With PBEsol, we obtain for CoAgIr (space group Imm2) a net magnetic moment of 0.7 μB/atom.
Calculations on MnFePdNi (110) (space group P4mm) (5.7 Å thick) with optB88-vdW yield a net magnetic moment of 2.0 μB/atom.
With r2SCAN, we obtain for a (100) film of IrCo$_{2}$Ni (t$_{film}$ ≈ 10 Å, surface ∥ parent {100}_tet, Al replacing the outermost Co) a net magnetic moment of 1.0 μB/atom.
Calculations on GeCr$_{2}$SiSe$_{6}$ (space group R3) with rVV10 yield a net magnetic moment of 0.6 μB/atom.
Calculations on CoPdNi (11$\bar{2}$0) (space group P3m1) (3.9 Å thick) with vdW-DF2 yield a net magnetic moment of 1.0 μB/atom.
Calculations on Li$_{2}$MnTa$_{3}$O$_{8}$ (space group R3m) with r2SCAN yield a net magnetic moment of 0.3 μB/atom.
Calculations on a (010) film of CoFe (thickness ≈ 12 Å, indexed as {110} in the underlying cubic cell, Mo substituted for the outermost Fe) with PBE yield a net magnetic moment of 1.5 μB/atom.
Calculations on FeB-type MnB (001) (4.1 Å thick) with PBE (remark: doubtful) yield a net magnetic moment of 0.5 μB/atom.